Simulation summary

non-crystalline InGaZnO4, O atom (neighbours Ga at 1.84 Å (which has 4 O), Zn at 1.91 Å (4 O), Zn at 1.91 Å (4 O); 3.47 Å from the defect) at an O vacancy holding one H (charge -1; as H on metal; the missing O was bonded to 2 Ga and 1 Zn; nearest metals In at 2.0 Å, In at 2.1 Å, In at 2.4 Å, Ga at 2.8 Å and Ga at 3.5 Å) by DFT-r2SCAN (remark: such values missed their lab check; a learned potential made the glass; it may ionize in a larger cell; metals trap two of the electrons, and in HSE06 such forms are almost never as stable as charge +1) -> ¹⁷O quadrupolar coupling constant C_Q 4.54 MHz, EFG asymmetry parameter η 0.67